First-principles data

## Y₂ScGe₂ in P4/mbm, #127
r2SCAN results
enthalpy of formation: -0.93 eV per atom